Computed values

Si(111) capped by a monolayer of H, one on each topmost Si, etch step (*Si)SiBr3 → *SiBr + SiBr2(g) (SiBr2 leaving), 1.15 nm² cell
functional: transition-state theory on ωB97M-V//r2SCAN+rVV10
remark: r2SCAN+rVV10 missed its lab check on barriers
log10 k for crossing the barrier at 25 °C (k in s⁻¹): -16.3
log10 k for crossing the barrier at 250 °C (k in s⁻¹): -3.7
log10 k for crossing the barrier at 600 °C (k in s⁻¹): 3.0

Si(111)-H surface, reaction H* + H* → H2(g) (recombinative desorption) at two neighbouring top atoms (Si-H and Ge-H), 1.15 nm² cell
functional: transition-state theory on RPBE//r2SCAN+rVV10
remark: r2SCAN+rVV10 missed its lab check on barriers
log10 k (k in s⁻¹) at 400 °C: -0.3
log10 k (k in s⁻¹) at 600 °C: 3.0
log10 k (k in s⁻¹) at 800 °C: 5.1
log10 k (k in s⁻¹) at 1000 °C: 6.5